First-principles data

| compound | space group | system | method | remark | result |
|---|---|---|---|---|---|
| lanthanum scandium oxide | P3m1, #156 | at 3 GPa | DFT (r2SCAN) | - | electron effective mass 1.04 electron masses |
| C7Si5 | C2, #5 | - | DFT (PBEsol) | - | formation energy 0.3 eV per atom |
| CuIn2SnO6 | P-6m2 | at 5 GPa | r²SCAN+rVV10 | doubtful: the average over energy may be far from the value at the Fermi level itself, and can even change the other way | density of states within about 0.2 eV of the Fermi level 0.103 states/eV per atom; spin polarisation near the Fermi level -45.36 % |
| Pb5SSe4 | I4/mmm, #139 | -0.75% biaxial strain in the (110) plane | MACE-MPA-0 (machine-learned potential) | - | volume 29 Å³ per atom |
| Ge4S3Se | - | sheet, on the lattice of Sn4S3Se | DFT-LDA | - | electron affinity 4.2 eV |
| La2Si3N4O3 | P-42_1m, #113 | - | DFT (r2SCAN) | - | calculated smallest direct gap 3.631 eV |
| Zr2Nb3CN4 | Immm, #71 | -1% biaxial strain in the (001) plane | DFT (PBE) | - | volume 11 Å³ per atom |
| 2H-tungsten(IV) selenide | - | +1% biaxial strain in the (0001) plane | DFT-LDA | - | energy relative to the unstrained cell 2.713 meV/atom; mean in-plane stress, positive in tension 2.388 GPa |
| spinel cadmium selenochromite | Fd-3m, #227 | +1% uniaxial strain along [111] | DFT (PBE) | - | largest spin moment on one atom 3.008 μB; energy relative to the unstrained cell 0.576 meV/atom; uniaxial stress, positive in tension 0.844 GPa |
| Na2Hg2CS | P-6m2, #187 | - | MACE-MPA-0 (machine-learned potential) | doubtful: it relaxed to a cell whose proportions differ from the given one's by over 8% | volume 21 Å³ per atom |
| Sn4S7Se | Pm | - | r²SCAN+rVV10 | doubtful: it includes the strain energy of another functional's geometry | formation energy -0.6 eV per atom |
| GeSb2S2Te2 | R3m | +3% biaxial strain in the (0001) plane | rVV10 | - | lattice constant a 4.264 Å; lattice constant c 38.73 Å; density 5.191 g/cm³; mean distance to the nearest neighbour 2.898 Å; shortest distance from Sb to its first shell of neighbours 2.942 Å; longest distance from Sb to its first shell of neighbours 3.055 Å |